Computed values

Formula & Case & Method & Remark & Initial-state In 1s core-level shift (CLS) from the mean In binding energy in the defect-free film [eV] & ΔE$_B$(In 1s, initial state) with respect to the same site in the defect-free cell [eV] \\
\hline
low-density a-InGaZnO$_4$ model with ρ = 4.75 g·cm⁻³ & In atom (bonded to 4 O; to 5 O without the defect; 2.42 Å from the defect) at an O vacancy (charge +2; the missing O was bonded to 1 In, 1 Ga and 1 Zn; nearest metals In at 2.4 Å, Zn at 2.5 Å, Ga at 3.0 Å, Ga at 3.4 Å and Zn at 3.8 Å) & r2SCAN meta-GGA & not checked against measurements; a learned potential made the glass; includes a lasting rearrangement of the glass; without the cell's charged background, about 0.2 eV higher per unit of positive charge; with the core hole its sign may differ & 0.39 & 0.29 \\
amorphous In$_2$O$_3$ & In atom (bonded to 6 O; 3.89 Å from the defect) at interstitial H (charge -1; as a hydroxyl; nearest metals In at 2.7 Å, In at 2.8 Å, In at 2.9 Å, In at 3.0 Å and In at 3.1 Å) & r2SCAN meta-GGA & not checked against measurements; a learned potential made the glass; it may ionize in a larger cell; metals trap two of the electrons, and in HSE06 such forms are almost never as stable as charge +1; without the cell's charged background, about 0.2 eV higher per unit of positive charge; with the core hole its sign may differ & 0.01 & -0.02 \\
amorphous 3:1:2 indium-gallium-zinc oxide & In atom (bonded to 5 O; 3.09 Å from the defect) at interstitial H (charge -1; as H on metal; nearest metals In at 1.7 Å, In at 3.1 Å, In at 3.3 Å, Ga at 3.6 Å and Zn at 3.7 Å) & r2SCAN meta-GGA & not checked against measurements; a learned potential made the glass; usually not the lowest form at this charge; without the cell's charged background, about 0.2 eV higher per unit of positive charge; with the core hole its sign may differ & 0.32 & -0.04 \\
amorphous In-Zn-O with In:Zn = 1:2 & In atom (bonded to 6 O; 3.33 Å from the defect) at an O vacancy holding two H (charge 0; as two H on metals; the missing O was bonded to 2 In and 2 Zn; nearest metals Zn at 1.9 Å, In at 2.1 Å, In at 2.2 Å, Zn at 3.0 Å and Zn at 3.3 Å) & r2SCAN meta-GGA & not checked against measurements; a learned potential made the glass; with the core hole its sign may differ & -0.18 & -0.13 \\